{"formula": "trigonal CsSc2SbTe2", "sg": "P-3m1, no. 164", "xc": "r2SCAN meta-GGA", "magnetic moment [μB/atom]": 0.0}
{"formula": "tetragonal La2CdO2Se2", "sg": "P42/nmc, no. 137", "xc": "r2SCAN meta-GGA", "magnetic moment [μB/atom]": 0.0}